{"formula": "bare Rh(111)", "case": "ordered monolayer of the carboxylic acid C7HF5O2 (R-COOH → RCOO* + ½ H2, R = pentafluorophenyl), 2.68 molecules per nm², 1 per cell", "xc": "r²SCAN+rVV10 on rev-vdW-DF2 geometries", "remark": "not checked against measurements", "reaction energy per molecule relative to the uncoated surface and gas-phase molecules (negative = favorable) [eV]": -1.46, "work function Φ of the uncoated substrate [eV]": 5.24}
{"formula": "(0001) surface of α-quartz SiO2 bearing 9.7 geminal silanols per nm²", "case": "band of the O-H stretch of hydrogen-bonded OH bonded to Si (the lower in wavenumber of 2 such; 2 modes per cell) at the reacting site before the step O-H* + SiMe3(NMe2) → O-SiMe3* + HNMe2, A_cell = 1.4 nm²", "xc": "r²SCAN+rVV10", "remark": "such values missed their lab check in r2SCAN+rVV10", "position of the band's lowest-lying mode in the harmonic approximation [1/cm]": 3420, "harmonic wavenumber of the highest mode in the band [1/cm]": 3434}
{"formula": "the aqueous conversion of [Hf(C9H6NO)(OH)(H2O)5]²⁺ (dodecahedral, singlet, ligand bound by 1 phenolic O and 1 ring N) to [Hf(C9H7NO)(OH)2(H2O)3]²⁺ (octahedral, singlet, ligand bound by 1 phenolic O, protonated at ring N)", "case": "balanced by liquid water; ligand, in any protonation state: 8-hydroxyquinolinate", "xc": "LC-ωPBE-D3(BJ)/SMD//B3LYP-D4 with no outer waters", "remark": "not checked against measurements", "ΔG⦵ at 25 °C [kJ/mol]": -11.2}
{"formula": "(0001) surface of β-Si3N4 terminated by NH2 (6.0 nm⁻²) and NH (6.0 nm⁻²)", "case": "etch step (*N)2(*NH)Si(OCH3) + H2O(g) → (*N)2(*NH)Si(OH) + CH3OH(g) (H2O replacing OCH3), 1.50 nm² slab model", "xc": "r²SCAN+rVV10", "ZPE(TS) − ZPE(adsorbed reactant) [eV]": -0.07, "zero-point vibrational energy (ZPVE) contribution to the transition state energy relative to isolated reactants [eV]": 0.02, "ZPE correction to E_ads (before reaction) [eV]": 0.09, "zero-point energy correction to the reaction energy from separated reactants to separated products [eV]": 0.06}
{"formula": "HfO2", "sg": "Pca21", "case": "polar orthorhombic structure, axes b < c < a, in tension along [100], other stresses relaxed", "xc": "r2SCAN", "shortest Hf–O bond length at peak stress among bonds present in the unstrained crystal [Å]": 2.03, "length of the longest original Hf–O bond at the stress maximum [Å]": 2.40, "shortest O–O bond length at peak stress among bonds present in the unstrained crystal [Å]": 2.53, "largest separation of initially neighboring oxygen atoms at the highest stress reached [Å]": 2.54}
{"formula": "In-Ga-Zn oxide (amorphous, 2:1:3 metal atomic ratio)", "case": "In atom (neighbours O at 2.10, 2.14, 2.15 and 2.20 Å; H at 1.84 Å; nearest metal Zn at 3.00 Å; 1.84 Å from the defect) at interstitial H (charge -1; as H on metal; nearest metals In at 1.8 Å, Ga at 1.9 Å, Zn at 2.5 Å, Zn at 3.2 Å and In at 3.3 Å)", "xc": "LAK on r²SCAN geometries", "remark": "such values missed their lab check, which had only other elements; a learned potential made the glass; usually not the lowest form at this charge; includes a lasting rearrangement of the glass", "¹¹⁵In quadrupolar coupling constant C_Q [MHz]": 313, "EFG tensor asymmetry": 0.25}
{"formula": "amorphous gallium zinc oxide (1:2 Ga:Zn) with one O replaced by Cl", "case": "mean over sites, Fermi level at the conduction band minimum, against ½Cl2 and ½O2", "xc": "HSE06", "remark": "a learned potential made the glass; not checked against measurements", "E^f (q = +1) [eV]": 1.94}
{"formula": "Ge-doped GaSb (F-43m, 6.25% of Ga sites substituted, 1.1×10²¹ cm⁻³)", "case": "regular array of uncharged dopant atoms, r2SCAN+rVV10-optimized cell of the undoped host, spin-orbit effects omitted", "xc": "LAK on r²SCAN geometries", "remark": "the same calculation in HSE06 missed its lab check", "calculated change in the gap between the host-like VBM and CBM on doping [eV]": -0.234}
{"formula": "HF2⁻ attack on an InCl2(H2O)-NHIn(OH)2(H2O) cluster representing InN with In–N bond rupture in aqueous medium", "case": "3 additional explicit water molecules, 1 M etchant, pathway in which the metal first binds the incoming group", "xc": "ωB97M-V/C-PCM//B3LYP-D4", "remark": "this method missed its lab check; the change with temperature is unreliable; the metal has fewer neighbors than in many solids, so may react far more easily than its film; the metal may hold too few waters; ωB97M-V's barriers on metals are below measured ones; forms with a further bridge, which can be much lower, were left out", "log10 of the pseudo-first-order Eyring rate constant per bond in s⁻¹ at 80 °C and 1 mol/L etchant": 2.0}
{"formula": "bixbyite In2O3", "sg": "Ia-3, no. 206", "case": "Ag at the In position, 6-fold O-coordinated In site, mean distance 2.19 Å, total magnetic moment 0 μB for q = 0 and 1 μB for q = -1", "xc": "HSE06", "remark": "the host also self-traps holes; such barriers missed their lab check, and real ones can be far lower", "hole capture barrier E_b (classical, CCD, initial charge state q = -1) [eV]": 0.33, "activation barrier for capture of a hole at charge -1, Marcus model [eV]": 0.20}
{"formula": "HCl-treated amorphous Al2O3 (bare before treatment, 5.4 HCl/nm² adsorbed)", "case": "A = 1.11 nm² per surface cell", "xc": "RPBE//r²SCAN+rVV10", "remark": "a rebuilt layer, which a real surface needn't reach; one patch of a glass that a learned potential made", "vacuum potential energy step change from the unmodified surface, relative to the deep-slab potential [eV]": 0.81}
{"formula": "bare m-ZrO2(001)", "case": "etch step *Zr + *OH + HCl(g) → *Zr-Cl + H2O(g) (HCl turning OH into H2O; once the site has reacted with 1 HCl), 1.07 nm² slab model", "xc": "transition-state theory on RPBE//r²SCAN+rVV10", "remark": "not checked against measurements; a lower path may exist; the reference surface relaxed to a lower form; the surface is metastable, as it has a lower form; this method's largest rise lies between other states", "common logarithm of the rate in s⁻¹ per empty site for crossing the barrier from the gas at 1 Torr and 250 °C": 1.0, "common logarithm of the rate in s⁻¹ per empty site for crossing the barrier from the gas at 1 Torr and 600 °C": 1.6}
{"formula": "substrate-free Hf0.5Zr0.5O2 film 6 cation layers thick, cut parallel to the (001) plane of the monoclinic P21/c crystal", "case": "alternate Hf and Zr planes, 2×1 cell, no passivation, 2 Ga for Hf and 1 V_O per 53 Å² of cell area, dopants in the topmost cation layer of the face with the lower vacuum level before doping", "xc": "r²SCAN+rVV10", "remark": "not checked against measurements", "E_sol(Ga) per Ga, β-Ga2O3 absorbed, monoclinic HfO2 expelled [eV per Ga]": -0.163, "doping-induced shift in the vacuum-level offset (high-E_vac side minus low-E_vac side, as assigned before doping) [eV]": -0.49}
{"formula": "perfect fcc lattice of iridium", "case": "ideal tension perpendicular to (112), 0 K, in-plane lattice held, zero shear strain, minimum-size cell with no slip freedom", "xc": "PBEsol", "remark": "not checked against measurements", "ideal strength in tension, taken as the highest normal stress [GPa]": 52.9}
{"formula": "H2 adsorbed on the (10-15) face of ruthenium with an existing adlayer of 2.4 acac/nm²", "case": "1.69 nm² cell, acac: acetylacetonate", "xc": "rev-vdW-DF2", "remark": "it may split as it lands", "shortest H-Ru distance (adsorbate H, surface Ru) [Å]": 1.76, "H-H bond length of the adsorbed species [Å]": 0.89}
{"formula": "a-InGaZnO4", "case": "O atom (bonded to 2 In, 1 Ga and 1 Zn; 3.24 Å from the defect) at an O vacancy holding one H (charge -1; as H on metal; the missing O was bonded to 2 Ga and 1 Zn; nearest metals Ga at 1.4 Å, Zn at 1.9 Å, Ga at 2.3 Å, Ga at 3.0 Å and Zn at 3.4 Å)", "xc": "LAK on r²SCAN geometries", "remark": "such values missed their lab check; a learned potential made the glass; it may ionize in a larger cell; metals trap two of the electrons, and in HSE06 such forms are almost never as stable as charge +1", "electric quadrupole coupling constant C_Q of the O-17 nucleus [MHz]": 1.82}
{"formula": "CH2NH2* → CHNH2* + H* over the clean Al-terminated D023-ZrAl3(110) surface", "xc": "optB88-vdW//rev-vdW-DF2", "remark": "the same calculation in rev-vdW-DF2 missed its lab check", "transition-state energy relative to the adsorbed reactant [eV]": 1.45}
{"formula": "bare p(2×2) buckled-dimer (100) surface of germanium modified by adding 3.1 HF per square nanometer", "case": "recoil ejection of H from the surface, H recoil perpendicular to and away from the surface, site 0.12 Å below the outermost atom, 1 H–Ge surface bond, cell area 1.28 nm², 0 K", "xc": "PBEsol on r²SCAN geometries", "remark": "the same calculation in r2SCAN missed its lab check on differences between elements' cohesive energies", "frozen-geometry removal energy E_rem of neutral H [eV]": 3.14}
{"formula": "In-Ga-Zn oxide (amorphous, 3:2:1 metal atomic ratio)", "case": "O atom (neighbours In at 2.11 Å (which has 6 O), In at 2.16 Å (6 O), Zn at 2.27 Å (5 O), In at 2.32 Å (6 O)), pristine, quenched model 3", "xc": "HSE06 ΔSCF on r²SCAN geometries", "remark": "not checked against measurements; a learned potential made the glass", "O 1s BE shift vs. mean O BE of the defect-free film [eV]": -0.49}
{"formula": "In-Ga-Zn oxide (amorphous, 1:1:2 metal atomic ratio)", "case": "O atom (bonded to 2 In and 2 Zn; to 2 In and 1 Zn without the defect; 3.15 Å from the defect) at an O vacancy with one H 4.3 Å away (charge -1; as H on metal; the missing O was bonded to 2 In and 2 Zn; the metals nearest to the vacant site are In at 1.7 Å, Zn at 1.9 Å, Zn at 2.0 Å, Zn at 2.6 Å and Zn at 3.3 Å)", "xc": "r2SCAN", "remark": "such values missed their lab check; a learned potential made the glass; it may ionize in a larger cell; metals trap two of the electrons, and in HSE06 such forms are almost never as stable as charge +1; includes a lasting rearrangement of the glass", "electric quadrupole coupling constant C_Q of the O-17 nucleus [MHz]": -3.17, "EFG tensor asymmetry": 0.68}
{"formula": "Ni(CH3CH(CH2)NC(CH3)NCH(CH3)CH3)(iPr-amd) adsorbed on Ni/Si-terminated NiSi(010) (axes b < a < c)", "case": "iPr-amd: N,N'-diisopropylacetamidinate", "xc": "rev-vdW-DF2", "remark": "this method missed its lab check; the surface itself rearranges; some starts fell apart, so it may be short-lived", "formation energy taking Ni(s), CH4(g), NH3(g) and H2(g) as the reference states [eV]": 10.25}
{"formula": "bare CoSi2(111), ending in a Si-Co-Si trilayer", "case": "surface Co atom (bonded to 7 Si, and to Hf of the adsorbate; 0.5 Å below the adsorbate-free surface's top heavy atom) beside intact adsorbed HfI4, coverage 0.91 per nm²", "xc": "r²SCAN+rVV10", "remark": "at best metastable, as a reacted form is lower", "shortest Co–Si bond [Å]": 2.21, "maximum Co–Si bond length [Å]": 2.44, "r(Co_surf–Hf_ads) [Å]": 2.54}
{"formula": "diamond cubic Si", "sg": "Fd-3m, no. 227", "case": "pair made of the Si self-interstitial and a substitutional Zn impurity, M_tot = 0 μ_B at q = +2, M_tot = 1 μ_B at q = +1", "xc": "r2SCAN", "remark": "it has rearranged away from the named sites; such energies were too low in their lab check", "vertical transition energy for radiative electron capture, initial charge state +2 [eV]": 0.75, "vertical photoionisation energy for electron release from charge state +1 [eV]": 0.77}
{"formula": "wurtzite GaN", "sg": "P63mc, no. 186", "case": "Sc at the Ga position, charge 0, atom: Ga with 4 N at 1.94 to 1.97 Å, 5.1 Å from the defect", "xc": "PBEsol ΔSCF on r²SCAN geometries", "remark": "such values missed their lab check, which had only other elements", "Ga 2p core-level binding energy shift from the defect-free crystal [eV]": 0.05}
{"formula": "4H-SiC", "case": "pair made of vanadium at the Si position and Sc at the Si position, most stable configuration of each charge state", "xc": "r2SCAN", "remark": "not checked against measurements", "P_min (q = 0), lowest principal value of the elastic dipole tensor P_ij (P > 0 for expansion) [eV]": 10.2, "P_2 (q = 0), elastic dipole tensor eigenvalue with P_1 ≤ P_2 ≤ P_3 (positive for expansion) [eV]": 18.5, "maximum eigenvalue of the elastic dipole tensor P_ij for q = 0 (positive = expansive) [eV]": 20.3}
{"formula": "hexagonal La2O3", "sg": "P-3m1", "case": "Hf on La's site next to N on O's site, charge +1, spin 1/2, on the O site with 6 La at a mean 2.73 Å, about C1 symmetry, nucleus: La with 6 O at 2.35 to 2.75 Å and 1 N at 2.82 Å, 2.82 Å from the atom with the most spin", "xc": "HSE06", "remark": "this charge is never the stable one; the isotropic part lacks core polarization", "¹³⁹La isotropic hyperfine coupling constant [MHz]": 16.2, "anisotropic ¹³⁹La hyperfine coupling constant b (A∥ = a + 2b) [MHz]": 13.9}
{"formula": "near-interface O vacancy with added NH, for a-SiO2 on a-InGaZnO4", "case": "1.3 Å deep in a-InGaZnO4, measured from interface 1", "xc": "HSE06", "remark": "one site in one model; a metastable level; the passivant doesn't stay bonded at the defect; the defect moves or rebonds away from this site; an unsure charge correction; this method missed its lab check", "+6/+5 trap level above the valence band edge of amorphous InGaZnO4 [eV]": 1.57}
{"formula": "Mo", "sg": "Im-3m, no. 229", "case": "randomly placed Hf atoms on Mo sites, N_defects/N_sites = 12.0/100, static ions, directional average", "xc": "PBEsol + Kubo-Greenwood", "electrical resistivity in the T → 0 limit [μΩ·cm]": 11.3, "specific residual resistivity of the defects ρ_0/c [μΩ cm per % of sites]": 0.94}
{"formula": "In-Ga-Zn oxide (amorphous, 2:3:1 metal atomic ratio)", "case": "O atom (bonded to 1 In and 2 Ga at 1.84 to 2.12 Å), pristine, quenched model 7", "xc": "r²SCAN with semicore states", "remark": "such values missed their lab check; a learned potential made the glass", "electric quadrupole coupling constant C_Q of the O-17 nucleus [MHz]": 5.62}
{"formula": "B2H6 on bare θ-phase TaN(0001) terminating in Ta", "case": "coverage 1.12 per nm², reacted: split into BH (on Ta), 3 × H (on Ta) and BH2 (on Ta), 5 B-H bonds opened", "xc": "r²SCAN+rVV10", "remark": "the surface is metastable, as it has a lower form", "shortest adsorbate–surface B–Ta distance [Å]": 2.15, "shortest adsorbate–surface H–Ta distance [Å]": 1.94}
{"formula": "w-AlN", "case": "pair made of a H interstitial defect and Ge at the Al position, charge +1, spin 1/2, about Cs symmetry, nucleus: Al with 4 N at 1.88 to 1.90 Å, 3.96 Å from the atom with the most spin", "xc": "DD-PBE0 on HSE06 geometries", "remark": "this charge is never the stable one", "e²qQ/h of ²⁷Al [MHz]": 1.92, "Voronoi spin population of the atom [electrons]": 0.012}
{"formula": "N-on-O substitution close to the Al2O3/Al0.25Ga0.75N(0001) heterointerface", "case": "N-face (000-1) Al0.25Ga0.75N/a-Al2O3 interface 2, site 4.5 Å into the Al2O3, bonded to 3 Al", "xc": "HSE06", "remark": "one site in one model; this method missed its lab check", "thermodynamic charge transition level ε(+1/0) referenced to the Al0.25Ga0.75N valence band maximum [eV]": 1.19, "thermodynamic transition level (+1/0), energy below the conduction band edge of Al0.25Ga0.75N [eV]": 2.52, "+1/0 trap level above the valence band edge of amorphous Al2O3 [eV]": 1.86, "separation between the amorphous Al2O3 conduction-band edge and the +1/0 trap level, E_C − E_t [eV]": 3.58, "thermodynamic charge transition level ε(0/-1) referenced to the Al0.25Ga0.75N valence band maximum [eV]": 1.89, "thermodynamic transition level (0/-1), energy below the conduction band edge of Al0.25Ga0.75N [eV]": 1.83}